Calculated properties

## extra ruthenium atom in sp² amorphous BN, lowest-energy site per supercell, averaged over supercells
DFT-r2SCAN results
remark: not checked against measurements; the glass is a bond-switching model; inside a band
ε(+2/+1) − Ev: -0.04 eV

## alpha-gallium mononitride, interstitial Ni atom (Niᵢ), charge +1, spin 1/2, about Cs symmetry, nucleus: Ga with 4 N at 1.93 to 1.95 Å, 3.84 Å from the atom with the most spin
DD-PBE0 on HSE06 geometries results
remark: the isotropic part lacks core polarization
A_iso(⁶⁹Ga): -13.2 MHz
axial hyperfine coupling constant b of ⁶⁹Ga (with A∥ = a + 2b): -0.52 MHz

## β-gallium sesquioxide, interstitial C atom (Cᵢ)
r2SCAN with HSE06 band edges results
remark: a lower state may be missing; the host's gap may be too narrow
ε(+2/0) − Ev: 3.24 eV
Ec − ε(+2/0): 0.96 eV

## hydroxylated (0001) surface of wurtzite ZnO with 5.6 bridging OH groups per nm², Si atom (in Cl3Si; bonded to 3 Cl, and to O of the surface) of reacted SiCl4 (split into Cl3Si (on O) and Cl (on Zn)), at a coverage of 0.92/nm²
PBEsol ΔSCF on r2SCAN+rVV10 geometries results
remark: not checked against measurements; the slab has an unscreened polarization field; other products may be lower
EB(Si 2p3/2) − EB(Si 2p3/2 of Si bonded to 4 Cl in gas-phase SiCl₄): -3.73 eV